Simulation summary

C2H4/RhAl(110) adsorption system (Al/Rh-terminated, 11.9 Al/nm² preadsorbed), 1.01 nm² cell by rev-vdW-DF2 (remark: this method missed its lab check on clean surfaces) → binding energy to the surface (negative if bound) -1.03 eV, change in adsorption energy relative to the clean surface (positive = weaker binding) 0.07 eV
pre-reactive complex for the protonolysis reaction RhH2Cl + H2 → RhH3 + HCl in the gas phase, singlet by PW6B95-D3(BJ)//ωB97X-D3(BJ) (remark: not checked against measurements) → H_rel (298 K, separated reactants as zero) -93.6 kJ/mol
o-phase Hf0.5Zr0.5O2(100) on an amorphous SiO2 layer, added F atom (bonded to 1 Zr at 2.12 Å and 1 Hf at 2.12 Å with an angle of 122°; 0.4 Å into the orthorhombic Hf0.5Zr0.5O2 from the interface) at an O vacancy with added F (charge +1; 0.4 Å into the orthorhombic Hf0.5Zr0.5O2 from the interface) in a stack by r2SCAN ΔSCF on HSE06 geometries (remark: atoms' shifts narrowly missed their lab check; one small model of the interface; the alloy is an ordered stand-in) → core-level F 1s binding energy (from the valence band maximum of orthorhombic Hf0.5Zr0.5O2, calibrated to one measured line) 683.16 eV
amorphous In-Zn oxide (In:Zn = 1:5), O atom (bonded to 2 In and 2 Zn; 2.62 Å from the defect) at interstitial H (charge +1; as a hydroxyl; nearest metals Zn at 2.4 Å, Zn at 2.5 Å, Zn at 2.5 Å, Zn at 2.6 Å and In at 2.7 Å) by LAK on r2SCAN geometries (remark: such values missed their lab check; a learned potential made the glass) → ¹⁷O C_Q 2.83 MHz
amorphous oxide of In and Zn in the atomic ratio 1:1, In atom (neighbours O at 2.12, 2.25, 2.26, 2.30 and 2.33 Å; H at 1.79 Å; nearest metal In at 3.15 Å; 1.79 Å from the defect) at interstitial H (charge -1; as H on metal; nearest metals In at 1.8 Å, Zn at 2.6 Å, In at 3.1 Å, Zn at 3.1 Å and Zn at 3.1 Å) by LAK ΔSCF on r2SCAN geometries (remark: not checked against measurements; a learned potential made the glass; usually not the lowest form at this charge; without the cell's charged background, about 0.2 eV higher per unit of positive charge) → In 3d core-level binding energy shift relative to the In average in the defect-free film -0.39 eV
amorphous In-Ga-Zn oxide (In:Ga:Zn = 1:4:1), O atom (bonded to 1 In, 2 Ga and 1 Zn; 2.43 Å from the defect) at an O vacancy holding two H (charge 0; as two H on metals; the missing O was bonded to 1 In, 1 Ga and 1 Zn; nearest metals Ga at 1.7 Å, Zn at 2.1 Å, In at 2.3 Å, Ga at 3.3 Å and Ga at 3.7 Å) by LAK on r2SCAN geometries (remark: such values missed their lab check; a learned potential made the glass) → ¹⁷O C_Q 3.55 MHz
clean gold (111) surface, ordered monolayer of the phosphonic acid C7H9O3P (R-PO(OH)2 → RPO3H* + ½ H2, R = benzyl), 3.43 molecules per nm², 1 per cell by r2SCAN+rVV10 on rev-vdW-DF2 geometries (remark: this kind of calculation missed its lab check; such changes were mostly too negative; without the herringbone reconstruction) → coating-induced work function change -0.68 eV
polar o-phase (Pca21) Hf0.5Zr0.5O2 (101) film with 12 layers of metal ions and vacuum on both sides, polar axis c, Hf and Zr in alternate planes, with 3 H2O taken up on each face and 1 × (H⁺ taken off on the positive face and H⁺ added on the negative face) per 37 Å² cell by r2SCAN+rVV10 (remark: not checked against measurements; the bare film is only metastable) → H2O uptake energy per cell with respect to the clean slab (negative values favor uptake) -11.084 eV
tetragonal strontium titanium oxide, substitutional Ru impurity at the Ti site (Ru_{Ti}), charge +2, spin 1, about C1 symmetry, nucleus: O with 1 Ti at 1.96 Å, 1 Ru at 1.97 Å and 2 Sr at 2.72 to 2.76 Å, 1.97 Å from the atom with the most spin by DFT-HSE06 (remark: some of the distortion may be the host's own) → ¹⁷O A-tensor eigenvalue of smallest magnitude -5.01 MHz, ¹⁷O principal hyperfine coupling constant (middle by magnitude) -5.32 MHz, oxygen-17 hyperfine interaction tensor eigenvalue farthest from zero 6.36 MHz, core contribution to the ¹⁷O Fermi contact term 5.34 MHz
HfSiO4 (I41/amd), F on O's site next to Si on Hf's site, charge +1, atom: F with 1 Si at 1.65 Å and 1 Hf at 2.44 Å, part of the defect by DFT-r2SCAN → ground-state Bader charge of F -0.85 e
beta-trisilicon tetranitride, Hf–Hf complex (Hf_{Si}–Hf_{Si}), charge -1, spin 1/2, about C1 symmetry, nucleus: Hf with 5 N at 1.98 to 2.79 Å, part of the defect and with the most spin, mean of 2 alike by PBEsol on HSE06 geometries (remark: hardly checked against measurements for such a metal; the orbital term is left out, and may be large; the isotropic part lacks core polarization) → Hf-177 isotropic HFCC 37.8 MHz, ¹⁷⁷Hf anisotropic hyperfine parameter b (A∥ = a + 2b) 16.0 MHz
ruthenium (Ru) (#194), Mo on one Ru site paired with F displaced from the center of a second, vacant Ru site, 96-site cell, d_pair = 3.20 Å, site-to-site distance 2.65 Å, no host neighbors in common, CN(F–Ru) = 3 by DFT-r2SCAN → V_rel(pair) − ΣV_rel(isolated defects) -0.1 Å^3, maximum displacement d_max of the host atoms 0.07 Å, q_Bader(Mo) 0.81 e, nearest Mo–Ru separation 2.65 Å, offset Δr(Mo) from the lattice site 0.07 Å, q_Bader(F) -0.68 e